DFT-PBEsol run on Sb4SeS in Pc finished: mean radius of the first coordination shell around the antimony site = 3.086 Å
DFT-PBEsol run on Ag2Sb2S3Te3 in Cm finished: mean radius of the first coordination shell around the antimony site = 2.396 Å
DFT-PBEsol run on AuAgSb3 in C2 finished: mean radius of the first coordination shell around the antimony site = 3.033 Å
DFT-PBE run on Au2Ni3Sb2 in Cm finished: mean radius of the first coordination shell around the antimony site = 2.670 Å